Simulation summary

Calculations on TiV2MoO6 (space group R3) (-1.2% (11-20) biaxial strain) with DFT (PBEsol) (remark: without LO-TO splitting) yield a top zone-centre optical mode of 643 1/cm.